Calculated properties

structurally amorphous Ti45Al30O25, melt-quenched
functional: PBEsol
remark: a learned potential made the glass
characteristic distance from O to its nearest O neighbour: 2.58 angstrom
typical nearest-neighbor distance d_NN from O sites to Al atoms: 3.18 angstrom
typical nearest-neighbor distance d_NN from O sites to Ti atoms: 1.97 angstrom
characteristic distance from Al to its nearest Al neighbour: 2.61 angstrom
typical nearest-neighbor distance d_NN from Al sites to Ti atoms: 2.69 angstrom
characteristic distance from Ti to its nearest Ti neighbour: 2.79 angstrom

α-Al2O3 (R-3c), interstitial F, charge +1
functional: r2SCAN
smallest eigenvalue of the on-site force-constant matrix of F: 5.4 eV/Å²
F self-force constant in the principal direction of intermediate stiffness: 11.5 eV/Å²
largest eigenvalue of the on-site force-constant matrix of F: 20.3 eV/Å²

CuAu-I ordered InGaAs2 (P-4m2), Au on Ga's site, an ordered alloy, in its lowest form at each charge
functional: HSE06
remark: the spin is unsure; not checked against measurements
P_min (q = 0), lowest principal value of the elastic dipole tensor P_ij (P > 0 for expansion): -5.4 eV
middle principal value of the elastic dipole tensor P_ij at q = 0 (positive = expands the crystal): 3.9 eV
largest eigenvalue of the defect force-dipole tensor at charge 0 (positive when the defect expands the lattice): 3.9 eV

prereaction complex for gas-phase formation of Ir(OOH)Cl2 and HCl from IrCl3 and H2O2 by protonolysis, triplet
functional: ωB97X-D3(BJ)
separation of the hydrogen and chlorine atoms between which the reaction forms a bond: 2.20 angstrom
Mayer bond index of the H-Cl bond that the reaction creates: 0.12

intermediate species in the vapor-phase oxidative addition RhCl(CO)2 + GeH4 → RhH(GeH3)Cl(CO)2, singlet, with both the old and the new bonds
functional: ωB97M-V//ωB97X-D3(BJ)
remark: not checked against measurements
ΔH(298 K) relative to separated reactants: -75.0 kJ mol⁻¹

2H-tungsten(IV) selenide (#194), calcium-for-tungsten substitution (Ca_W)
functional: HSE06
remark: a charge may not be stable; a further charge may be stable
lowest charge state that is stable: -2 e

the reaction Si2H6* → SiH3SiH2* + H* on Si-terminated Mo3Si(110) precovered with 3.7 N(CH3)2 per nm², 1.35 nm² cell
functional: r²SCAN+rVV10//rev-vdW-DF2
remark: the same calculation in rev-vdW-DF2 missed its lab check on clean surfaces' barriers; the saddle has no imaginary mode on a rigid slab; the layer rearranges into a higher form than its reference, and a lower one may exist; the search may have missed a lower arrangement of the layer
transition-state energy relative to the gas-phase reactant: -1.57 eV
transition-state destabilisation relative to the clean surface, both energies referenced to the gas (positive = less stable): -0.11 eV

clean Ta(110), surface Ta atom (bonded to 10 Ta, and to 2 Si of the adsorbate; level with the adsorbate-free surface's top heavy atom) beside the adsorbed product of the step Si2H6 → SiH3* + SiH3*, coverage 0.81 per nm²
functional: r²SCAN on r²SCAN+rVV10 geometries
remark: the product may have lower forms
Bader atomic charge q(Ta) in the electronic ground state: 0.27 e
final-state partial charge on Ta from Bader analysis, including the charge of the core hole: -0.57 e

TS-4 in the aqueous HF2⁻ etching of WO3, modelled as W-O bond cleavage in the WO2(OH)-OWO2OH cluster, 4 further explicit waters, etchant at 1 mol/L, a path on which the metal first binds the new group; at this point: W-O breaks
functional: ωB97M-V/SMD//B3LYP-D4
WBI(W–O_leaving): 0.03
IAO net charge q(W) of the central atom: 2.17 e
q_IAO(leaving O): -0.85 e

monoclinic zirconium oxide, oxygen–niobium complex (O_i–Nb_Zr), in its lowest form at each charge
functional: r2SCAN
remark: the supercell may bias an open shell's anisotropy; not checked against measurements
sensitivity of the defect formation energy to biaxial tensile strain in the (001) plane, charge state -2, electron chemical potential at the VBM: 54 meV/%
strain derivative of the defect formation energy under uniaxial tension along [100], charge state -2, Fermi level at the VBM: 0 meV/%

polar orthorhombic (Pca21) Hf0.5Zr0.5O2 with Y on 12.5% of the cation sites and compensating vacancies on 3.12% of the O sites, clamped to the polar phase's (111) plane at +2% biaxial strain, in its own lowest orientation, one quasi-random Hf14Zr14Y4O62 cell
functional: r²SCAN+rVV10
remark: not checked against measurements; the best-oriented polar phase is strongly distorted
shortest lattice parameter of the pseudocubic cell: 5.124 angstrom
median of the three pseudocubic lattice parameters: 5.151 angstrom
maximum pseudocubic lattice parameter: 5.278 angstrom

gaseous Al(OH), name: hydroxoaluminium
functional: binary-encounter-Bethe (BEB) theory on G0W0 levels//ωB97X-D3(BJ)
remark: this method missed its lab check
maximum of the total ionization cross section σ_ion(E) for electron collisions: 5.59 Å²